Computed values

crystal; space group; theory; result
FeTiSi2; Pbam; DFT (r2SCAN); incompressibility 166 GPa
C16H13BrOS; Cc; r²SCAN+rVV10; "electric field gradient (EFG) Vzz at oxygen nuclei -17.3 ×10²¹ V/m²; O quadrupolar asymmetry parameter ηQ 0.14; unsigned quadrupole coupling constant (QCC) of O 10.7 MHz; highest zero-field quadrupole resonance frequency of the O nuclei 3.20 MHz; electric field gradient (EFG) Vzz at sulfur nuclei -22.0 ×10²¹ V/m²; S quadrupolar asymmetry parameter ηQ 0.81"
Zr7As2P2; Imm2; DFT (r2SCAN); "reflectance at 450 nm 44 %; reflectance at 550 nm 45 %; reflectance at 633 nm 50 %; reflectance at 650 nm 52 %"
Sr2Pt3InSn4; P-4m2; DFT (r2SCAN); Fermi-level density of states g(EF) in the presence of SOC 0.38 per eV per atom
Zn2RhHf; Pmmn; DFT (r2SCAN); "modulus of elasticity in shear 56.8 GPa; Young's modulus 151 GPa; Poisson's coefficient ν 0.33; crystal density 11.1 g/cc; modulus of hydrostatic compression 147 GPa; universal anisotropy index A^U 0.25"
Ru2ScY2; Immm; DFT (r2SCAN); "electric field gradient (EFG) Vzz at yttrium nuclei -3.84 ×10²¹ V/m²; Y quadrupolar asymmetry parameter ηQ 0.14; electric field gradient (EFG) Vzz at scandium nuclei 4.93 ×10²¹ V/m²; Sc quadrupolar asymmetry parameter ηQ 0.25; unsigned quadrupole coupling constant (QCC) of Sc 26.2 MHz; highest zero-field quadrupole resonance frequency of the Sc nuclei 5.58 MHz"
TaVIr2Si2; Pm; DFT (r2SCAN); cohesive energy with SOC 6.48 eV per atom
Cr4GaNiSe8; F-43m; DFT (r2SCAN); splitting between the top valence band and the next same-spin band 0.00 eV